{"compound": "monoclinic La5Ir2", "space_group": "C2/c", "system": "dilute Ga dopant", "method": "DFT (r2SCAN)", "remark": "it replaces Ir", "solute-induced volume change [Å³ per solute atom]": 6.8}